Calculated properties

3R-CuInO2, uniaxially strained by -0.5% along [0001] / PET-MAD-S 1.6+D3(BJ) (machine-learned potential) / ΔE vs. the undeformed cell: 0.259 meV/atom / longitudinal stress in uniaxial tension (+) or compression (−): -1.224 GPa
AlAs2Ga3P2 [R3m], (11-20) biaxial strain, ε = +2% / r²SCAN+D3(BJ)-ATM / ΔE vs. the undeformed cell: 9.382 meV/atom / average in-plane stress (tensile positive): 3.444 GPa
Cu2InGaTe4 [I-42m], +1.5% biaxial strain in the (001) plane, other dimensions held / r²SCAN+D3(BJ)-ATM+SOC / ΔE vs. the undeformed cell: 4.535 meV/atom / average in-plane stress (tensile positive): 1.644 GPa
CuLaO2 [P63/mmc], (0001) biaxial strain, ε = +0.5% / r²SCAN / ΔE vs. the undeformed cell: 0.393 meV/atom / average in-plane stress (tensile positive): 0.860 GPa
SZn [P3m1], (10-10) biaxial strain, ε = -1.5% / PET-OMAD-S+D3(BJ) (machine-learned potential) / ΔE vs. the undeformed cell: 3.680 meV/atom / average in-plane stress (tensile positive): -2.122 GPa
Cd2Cs2SnTe4 [C2/m], uniaxially strained by -1% along [100] / LDA / ΔE vs. the undeformed cell: 0.461 meV/atom / longitudinal stress in uniaxial tension (+) or compression (−): -0.443 GPa
BeHgS2 [P-4m2], -1.5% uniaxial strain along [001] / LDA / ΔE vs. the undeformed cell: 0.901 meV/atom / longitudinal stress in uniaxial tension (+) or compression (−): -0.977 GPa
alpha-quartz SiO2 [P3221], +1% uniaxial strain along [0001] / PET-OMat-S+D3(BJ) (machine-learned potential) / ΔE vs. the undeformed cell: 0.392 meV/atom / longitudinal stress in uniaxial tension (+) or compression (−): 0.994 GPa
Ba2Lu2O5 [P4/mmm], (001) biaxial strain, ε = +1.5% / GGA-PBEsol / ΔE vs. the undeformed cell: 5.552 meV/atom / average in-plane stress (tensile positive): 3.499 GPa
Al2GaN4Sc [R3m], +2.25% (0001) biaxial strain, out-of-plane dimension fixed / r²SCAN / ΔE vs. the undeformed cell: 15.42 meV/atom / average in-plane stress (tensile positive): 9.225 GPa
Cd2PbSeTe2 [Cm], uniaxially strained by +1.5% along [010] / r²SCAN / ΔE vs. the undeformed cell: 0.762 meV/atom / longitudinal stress in uniaxial tension (+) or compression (−): 0.443 GPa
BaGa2In2 [I4/mmm], (110) biaxial strain, ε = +3.6% / PET-MAD-S 1.6 (machine-learned potential) / ΔE vs. the undeformed cell: 17.06 meV/atom / average in-plane stress (tensile positive): 2.728 GPa
ReTi2V9 [Cmmm], (010) biaxial strain, ε = +2% / PET-OMat-S (machine-learned potential) / ΔE vs. the undeformed cell: 4.339 meV/atom / average in-plane stress (tensile positive): 2.330 GPa
alpha-O5V2, uniaxially strained by +1.5% along [010] / r²SCAN / ΔE vs. the undeformed cell: 1.030 meV/atom / longitudinal stress in uniaxial tension (+) or compression (−): 1.751 GPa
cubic AlN [F-43m], [110]–[001] shear strain: +2.25% / GGA-PBEsol / ΔE vs. the undeformed cell: 2.974 meV/atom / shear stress component: 4.033 GPa
cubic BN, [110]–[001] shear strain: +0.75% / non-SCC DFTB (tight binding) / ΔE vs. the undeformed cell: 0.350 meV/atom / shear stress component: 2.358 GPa
AlAs2Ga2InSb2 [Cm], -3% uniaxial deformation along [001], cell otherwise fixed / SevenNet-0 (machine-learned potential) / ΔE vs. the undeformed cell: 6.042 meV/atom / longitudinal stress in uniaxial tension (+) or compression (−): -2.308 GPa
CdI4Li2 [P-42m], (001) biaxial strain, ε = -1.2% / r²SCAN+D3(BJ)-ATM / ΔE vs. the undeformed cell: 0.405 meV/atom / average in-plane stress (tensile positive): -0.153 GPa
AgHSe [Aem2], (100) biaxial strain, ε = +3% / LDA / ΔE vs. the undeformed cell: 3.248 meV/atom / average in-plane stress (tensile positive): 0.870 GPa
SiSn [P-6m2], (0001) biaxial strain, ε = -1% / r²SCAN / ΔE vs. the undeformed cell: 2.705 meV/atom / average in-plane stress (tensile positive): -1.635 GPa
BaO3Zr [I4/mcm], (001) biaxial strain, ε = -3% / PET-OMat-S+D3(BJ) (machine-learned potential) / ΔE vs. the undeformed cell: 24.53 meV/atom / average in-plane stress (tensile positive): -9.095 GPa
Ag2HfLiNaS4 [P-42m], (001) biaxial strain, ε = -1% / SCAN / ΔE vs. the undeformed cell: 1.583 meV/atom / average in-plane stress (tensile positive): -0.955 GPa
wurtzite BeTe, (0001) biaxial strain, ε = +2.4% / r²SCAN / ΔE vs. the undeformed cell: 11.38 meV/atom / average in-plane stress (tensile positive): 3.215 GPa
IrN2 [P21/c], +2.4% uniaxial deformation along [010], cell otherwise fixed / SevenNet-l3i5 (machine-learned potential) / ΔE vs. the undeformed cell: 9.675 meV/atom / longitudinal stress in uniaxial tension (+) or compression (−): 13.20 GPa
wurtzite CdTe [P63mc], +1% uniaxial deformation along [0001], cell otherwise fixed / optB88-vdW / ΔE vs. the undeformed cell: 0.718 meV/atom / longitudinal stress in uniaxial tension (+) or compression (−): 0.625 GPa
AlGa2NP2 [Imm2], (001) biaxial strain, ε = -1% / r²SCAN / ΔE vs. the undeformed cell: 1.917 meV/atom / average in-plane stress (tensile positive): -1.843 GPa
BeTe4Zn3 [I-42m], (001) biaxial strain, ε = -2% / PET-OMAD-S+D3(BJ) (machine-learned potential) / ΔE vs. the undeformed cell: 5.022 meV/atom / average in-plane stress (tensile positive): -1.600 GPa
F6MoSr [P312], (11-20) biaxial strain, ε = +0.8% / PET-OMat-S (machine-learned potential) / ΔE vs. the undeformed cell: 0.237 meV/atom / average in-plane stress (tensile positive): 0.282 GPa
Pb5Se4Te [R-3m], (0001) biaxial strain, ε = +2% / GGA-PBEsol / ΔE vs. the undeformed cell: 5.012 meV/atom / average in-plane stress (tensile positive): 1.347 GPa
delafossite PdCoO2 [R-3m], -1.6% biaxial strain in the (10-10) plane / PET-OMat-S (machine-learned potential) / ΔE vs. the undeformed cell: 7.662 meV/atom / average in-plane stress (tensile positive): -7.381 GPa
IrPS [P213], uniaxially strained by +1.2% along [001] / MS0 / ΔE vs. the undeformed cell: 2.919 meV/atom / longitudinal stress in uniaxial tension (+) or compression (−): 5.377 GPa
Ge2N2O [Cmc21], uniaxially strained by -1% along [010] / BLYP / ΔE vs. the undeformed cell: 0.605 meV/atom / longitudinal stress in uniaxial tension (+) or compression (−): -1.311 GPa